{"formula": "a shorted capacitor of polar (Pca21) Hf0.5Zr0.5O2 (111) between Ru(0001) electrodes", "case": "6 cation planes thick, ordered alloy, hcp Ru strained to fit the film, abrupt single-domain model, polarization counted from cubic fluorite, polarized from bottom to top, with one O vacancy just above cation plane 4 from the bottom (by its place in the cubic fluorite), on a site that is fourfold in the bulk, one per 45 Å², neutral cell", "xc": "LDA on r2SCAN+rVV10 geometries", "remark": "not checked against measurements", "defect formation energy of the vacancy (chemical potential from O2 at 0 K, no correction applied) [eV]": 6.47}
{"formula": "MFM capacitor at V = 0 (film: Pca21 Hf0.5Zr0.5O2 (001), both electrodes: TiN (111) with Ti termination)", "case": "8 cation planes thick, ordered alloy, rock-salt TiN strained to fit the film, abrupt single-domain model, polarization counted from cubic fluorite, polarized from bottom to top, with one O vacancy between cation planes 4 and 5 from the bottom, on a site that is threefold in the bulk, one per 79 Å², neutral cell", "xc": "PBEsol on r2SCAN+rVV10 geometries", "remark": "not checked against measurements; the film became distorted at an interface", "defect formation energy of the vacancy (chemical potential from O2 at 0 K, no correction applied) [eV]": 6.37}
{"formula": "short-circuited Rh(111)/Hf0.5Zr0.5O2(111)/Rh(111) capacitor with the film in the ferroelectric Pca2_1 phase", "case": "6 cation planes thick, ordered alloy, fcc Rh strained to fit the film, abrupt single-domain model, polarization counted from cubic fluorite, polarized from bottom to top, with one O vacancy in the outermost layer at the bottom interface, one per 45 Å², neutral cell", "xc": "LDA on r2SCAN+rVV10 geometries", "remark": "not checked against measurements", "defect formation energy of the vacancy (chemical potential from O2 at 0 K, no correction applied) [eV]": 3.19}